| crystal | symmetry | theory | bulk modulus [GPa] |
|---|---|---|---|
| Pd$_{4}$AgZn$_{5}$ | P4/mmm, #123 | DFT-r2SCAN | 143 |
| Ag$_{4}$Sn$_{2}$Te$_{5}$ | R$\bar{3}$m, #166 | r2SCAN+rVV10 | 49 |